{"compound": "LaCl3(10-10)", "system": "reaction La(TMEDA)* + 3 Cl* → La vacancy + LaCl3(TMEDA)(g) (TMEDA = tetramethylethylenediamine) at a top La atom (originally bonded to 8 Cl), cell area 1.96 nm²", "method": "ωB97M-V//r²SCAN+rVV10", "remark": "not checked against measurements; a state may be metastable", "desorption energy of the etching product [eV]": 4.44}
{"compound": "beta-ZrF4 (-111)", "system": "reaction ZrI* + 3 F* → Zr vacancy + ZrF3I(g) at a top Zr atom (originally bonded to 6 F), cell area 1.80 nm²", "method": "HSE06-D3(BJ)//r²SCAN+rVV10", "remark": "not checked against measurements", "desorption energy of the etching product [eV]": 2.39}
{"compound": "α-AlF3(01-12) with a single AlF3 ad-unit", "system": "reaction Al(hfac)* + 2 F* → AlF2(hfac)(g) at the added Al atom (originally bonded to 5 F), cell area 1.92 nm²", "method": "rev-vdW-DF2//r²SCAN+rVV10", "remark": "not checked against measurements; a state may be metastable", "desorption energy of the etching product [eV]": 2.46}
{"compound": "MgCl2(10-14)", "system": "reaction Mg* + 2 Cl* → Mg vacancy + MgCl2(g) at a top Mg atom (originally bonded to 5 Cl), cell area 1.56 nm²", "method": "ωB97M-V//r²SCAN+rVV10", "remark": "not checked against measurements", "desorption energy of the etching product [eV]": 3.39}
{"compound": "Ir(111) with an adatom", "system": "reaction Ir(acac)2* → Ir(acac)2(g) at the added Ir atom (originally bonded to 3 Ir), cell area 1.59 nm²", "method": "r²SCAN+rVV10", "remark": "not checked against measurements", "desorption energy of the etching product [eV]": 4.11}
{"compound": "non-crystalline GaF3", "system": "reaction Ga(hfac)* + 2 F* → Ga vacancy + GaF2(hfac)(g) at a top Ga atom (originally bonded to 5 F), cell area 1.39 nm²", "method": "HSE06-D3(BJ)//r²SCAN+rVV10", "remark": "not checked against measurements; one site of one small amorphous model", "desorption energy of the etching product [eV]": 2.61}
{"compound": "amorphous AlOF", "system": "reaction AlBr2* + F* → Al vacancy + AlFBr2(g) at a top Al atom (originally bonded to 4 F and 2 O), in a rebuilt form of the surface, 1.39 nm² cell", "method": "r²SCAN+rVV10", "remark": "not checked against measurements; a state may be metastable; one site of one small amorphous model", "desorption energy of the etching product [eV]": 5.27}
{"compound": "non-crystalline HfF4", "system": "reaction Hf(CH3)2* + 2 F* → Hf vacancy + HfF2(CH3)2(g) at a top Hf atom (originally bonded to 6 F), cell area 1.39 nm²", "method": "RPBE//r²SCAN+rVV10", "remark": "not checked against measurements; one site of one small amorphous model", "desorption energy of the etching product [eV]": 0.61}
{"compound": "CoCl2(10-14)", "system": "reaction CoBr2* → Co vacancy + CoBr2(g) at a top Co atom (originally bonded to 5 Cl), cell area 1.49 nm²", "method": "rev-vdW-DF2//r²SCAN+rVV10", "remark": "not checked against measurements", "desorption energy of the etching product [eV]": 2.15}
{"compound": "HfF4(100)", "system": "reaction HfH3* + F* → Hf vacancy + HfH3F(g) at a top Hf atom (originally bonded to 6 F), cell area 1.52 nm²", "method": "HSE06-D3(BJ)//r²SCAN+rVV10", "remark": "not checked against measurements", "desorption energy of the etching product [eV]": 3.62}
{"compound": "amorphous Al2O3 surface with an F coverage of 7.2 nm⁻²", "system": "reaction Al(hfac)* + 2 F* → Al vacancy + AlF2(hfac)(g) at a top Al atom (originally bonded to 2 O and 2 F), cell area 1.11 nm²", "method": "rev-vdW-DF2//r²SCAN+rVV10", "remark": "not checked against measurements; one patch of a glass that a learned potential made; the surface is metastable, as it has a lower form", "desorption energy of the etching product [eV]": 2.41}
{"compound": "fluorinated bixbyite Y2O3(111) with 3.1 F/nm²", "system": "reaction Y(acac)2* + F* → Y vacancy + YF(acac)2(g) at a top Y atom (originally bonded to 3 O and 3 F), cell area 1.94 nm²", "method": "rev-vdW-DF2//r²SCAN+rVV10", "remark": "not checked against measurements; a state may be metastable", "desorption energy of the etching product [eV]": 6.15}